First-principles data

Si dangling bond (backed by two Si and one O) near the interface of SiO2 on Si(001) under 1.5% biaxial tension, 0.7 Å into the Si from interface 2, total charge 0, reaction: Si• + H2 → Si-H + H / r²SCAN + harmonic transition-state theory (remark: one path at one site in one model; the released atom ends up bonded, not free; only H's modes are counted; no tunnelling; the same calculation in HSE06 missed its lab check) / kH/kD for the forward reaction at 125 °C 4.7 / kH/kD for the forward reaction at 400 °C 2.9 / kH/kD for the reverse reaction at 125 °C 4.0 / kH/kD for the reverse reaction at 400 °C 2.3
a Si dangling bond (backed by two Si and one Ge) near the interface of HfO2/SiO2 on Si0.75Ge0.25(001) strained to Si, 0.4 Å into the Si0.75Ge0.25 from interface 1, the upper (001) face of Si0.75Ge0.25 against SiO2, total charge 0, reaction: Si-H → bare Si + H on a nearby anion / r²SCAN + harmonic transition-state theory (remark: one path at one site in one model; only H's modes are counted; no tunnelling; the same calculation in HSE06 missed its lab check) / kH/kD for the forward reaction at 125 °C 2.2 / kH/kD for the forward reaction at 400 °C 1.7 / kH/kD for the reverse reaction at 125 °C 5.1 / kH/kD for the reverse reaction at 400 °C 2.8
V_O near the a-Al2O3/bixbyite-In2O3(001) interface, 4.7 Å into the bixbyite In2O3 from interface 1, total charge +1, reaction: H in the O vacancy → the vacancy + H on a nearby anion / r²SCAN + harmonic transition-state theory (remark: one path at one site in one model; only H's modes are counted; no tunnelling; not checked against measurements) / kH/kD for the forward reaction at 125 °C 1.6 / kH/kD for the forward reaction at 400 °C 1.5 / kH/kD for the reverse reaction at 125 °C 5.3 / kH/kD for the reverse reaction at 400 °C 2.8
regular Si-O bond near the interface of SiO2 on the polar faces of Al0.25Ga0.75N, 1.6 Å into the amorphous SiO2 from interface 1, the metal face, (0001), of Al0.25Ga0.75N against SiO2, total charge 0, reaction: Si-O + H2 → Si-H + H-O / r²SCAN + harmonic transition-state theory (remark: one path at one site in one model; may include a change elsewhere in the stack; only H's modes are counted, with one too many at the saddle; no tunnelling; not checked against measurements) / kH/kD for the forward reaction at 125 °C 0.7 / kH/kD for the forward reaction at 400 °C 0.9 / kH/kD for the reverse reaction at 125 °C 1.5 / kH/kD for the reverse reaction at 400 °C 1.2
near-interface Si dangling bond backed by three Si, HfO2 on Si(001), 0.6 Å into the Si from interface 1, the upper (001) face of Si against HfO2, total charge 0, reaction: Si-H → H in one of that atom's back bonds / r²SCAN + harmonic transition-state theory (remark: one path at one site in one model; only H's modes are counted; no tunnelling; the same calculation in HSE06 missed its lab check) / kH/kD for the forward reaction at 125 °C 1.8 / kH/kD for the forward reaction at 400 °C 1.6
Si₂Ge≡Si• centre near the interface of SiO2 on Si0.75Ge0.25(110) pseudomorphically strained to Si, 0.8 Å into the Si0.75Ge0.25 from interface 2, total charge 0, reaction: Si• + H2 → Si-H + H / r²SCAN + harmonic transition-state theory (remark: one path at one site in one model; the released atom ends up bonded, not free; only H's modes are counted; no tunnelling; the same calculation in HSE06 missed its lab check) / kH/kD for the forward reaction at 125 °C 4.2 / kH/kD for the forward reaction at 400 °C 2.8 / kH/kD for the reverse reaction at 125 °C 3.5 / kH/kD for the reverse reaction at 400 °C 2.2
threefold-coordinated Si atom with one dangling bond and three C neighbours, near the interface between SiO2 and 4H-SiC(11-20), 0.8 Å into the 4H-SiC from interface 2, total charge 0, reaction: Si-H → H in one of that atom's back bonds / r²SCAN + harmonic transition-state theory (remark: one path at one site in one model; an end point may not be fully relaxed; only H's modes are counted; no tunnelling; the same calculation in HSE06 missed its lab check) / kH/kD for the forward reaction at 125 °C 2.0 / kH/kD for the forward reaction at 400 °C 1.7 / kH/kD for the reverse reaction at 125 °C 2.5 / kH/kD for the reverse reaction at 400 °C 1.9
regular Si-O bond near the interface of HfO2/SiO2 on Si(001), 1.7 Å into the amorphous SiO2 from interface 1, the upper (001) face of Si against SiO2, total charge 0, reaction: among the atoms of Si-O + H2, a step that breaks Hf-H and H-H and forms O-H and Si-H / r²SCAN + harmonic transition-state theory (remark: one path at one site in one model; a more direct path may be much lower; only H's modes are counted; no tunnelling; not checked against measurements) / kH/kD for the forward reaction at 125 °C 1.6 / kH/kD for the forward reaction at 400 °C 1.8 / kH/kD for the reverse reaction at 125 °C 3.3 / kH/kD for the reverse reaction at 400 °C 2.2
regular indium–oxygen bond near the interface of amorphous SiO2 deposited on amorphous InGaZnO4 (model 2), 0.2 Å into the amorphous SiO2 from interface 2, total charge 0, reaction: In-O + H2O → In-OH + H-O / r²SCAN + harmonic transition-state theory (remark: one path at one site in one model; the bonds that change differ from those named; the reactants have a lower arrangement; only H's modes are counted, with one too many at the saddle; no tunnelling; not checked against measurements) / kH/kD for the forward reaction at 125 °C 1.1 / kH/kD for the forward reaction at 400 °C 1.1
O vacancy near the monoclinic-HfO2(001)/amorphous-SiO2 interface, 0.2 Å into the monoclinic HfO2 from interface 1, total charge +1, reaction: H in the O vacancy → the vacancy + H on a nearby anion / r²SCAN + harmonic transition-state theory (remark: one path at one site in one model; a route with other bond changes is lower; only H's modes are counted; no tunnelling; not checked against measurements) / kH/kD for the forward reaction at 125 °C 2.1 / kH/kD for the forward reaction at 400 °C 1.7 / kH/kD for the reverse reaction at 125 °C 4.1 / kH/kD for the reverse reaction at 400 °C 2.5
an O vacancy near the interface of amorphous HfO2 on monolayer WSe2, 2.5 Å into the amorphous HfO2 from interface 1, total charge +1, reaction: H in the O vacancy → the vacancy + H on a nearby anion / r²SCAN+rVV10 + harmonic transition-state theory (remark: one path at one site in one model; only H's modes are counted; no tunnelling; not checked against measurements) / kH/kD for the forward reaction at 125 °C 1.6 / kH/kD for the forward reaction at 400 °C 1.5 / kH/kD for the reverse reaction at 125 °C 4.3 / kH/kD for the reverse reaction at 400 °C 2.5
host Zn-O bond close to the interface of an amorphous Al2O3 film on amorphous InGa3Zn2O8, 0.5 Å into the amorphous InGa3Zn2O8 from interface 2, total charge 0, reaction: among the atoms of Zn-O + H2O, a step that breaks O-Al, Al-O and O-H and forms In-O, O-Al and O-H / r²SCAN + harmonic transition-state theory (remark: one path at one site in one model; a more direct path may be much lower; only H's modes are counted, with one too many at the saddle; no tunnelling; not checked against measurements) / kH/kD for the forward reaction at 125 °C 2.1 / kH/kD for the forward reaction at 400 °C 1.5 / kH/kD for the reverse reaction at 125 °C 2.3 / kH/kD for the reverse reaction at 400 °C 1.6
near-interface Ge dangling bond backed by three Ge, GeO2 on Ge(001), 1.5 Å into the Ge from interface 2, total charge +1, reaction: Ge-H + H on an anion → bare Ge + H2 / r²SCAN + harmonic transition-state theory (remark: one path at one site in one model; a higher saddle may be missing; the reactants have a lower arrangement; a lower spin state wasn't relaxed; only H's modes are counted; no tunnelling; not checked against measurements) / kH/kD for the forward reaction at 125 °C 2.9 / kH/kD for the forward reaction at 400 °C 1.9
N vacancy close to the Al0.25Ga0.75N(0001)/Al2O3 interface, 1.5 Å into the Al0.25Ga0.75N from interface 1, the Ga face, (0001), of Al0.25Ga0.75N against Al2O3, total charge +2, reaction: H in the N vacancy → the vacancy + H on a nearby anion / r²SCAN + harmonic transition-state theory (remark: one path at one site in one model; only H's modes are counted; no tunnelling; not checked against measurements) / kH/kD for the forward reaction at 125 °C 1.4 / kH/kD for the forward reaction at 400 °C 1.4
near-interface oxygen vacancy in a-ZrO2/a-Al2O3, 0.6 Å into the amorphous ZrO2 from interface 1, total charge +1, reaction: H in the O vacancy → the vacancy + H on a nearby anion / r²SCAN + harmonic transition-state theory (remark: one path at one site in one model; only H's modes are counted, with one too many at the saddle; no tunnelling; not checked against measurements) / kH/kD for the forward reaction at 125 °C 0.4 / kH/kD for the forward reaction at 400 °C 0.6 / kH/kD for the reverse reaction at 125 °C 1.1 / kH/kD for the reverse reaction at 400 °C 1.0
near-interface oxygen vacancy in a-HfO2/a-In3GaZn2O8, 2.0 Å into the amorphous In3GaZn2O8 from interface 2, total charge +1, reaction: H in the O vacancy → the vacancy + H on a nearby anion / r²SCAN + harmonic transition-state theory (remark: one path at one site in one model; may include a change elsewhere in the stack; an end point may not be fully relaxed; only H's modes are counted; no tunnelling; not checked against measurements) / kH/kD for the forward reaction at 125 °C 1.8 / kH/kD for the forward reaction at 400 °C 1.6 / kH/kD for the reverse reaction at 125 °C 5.1 / kH/kD for the reverse reaction at 400 °C 2.7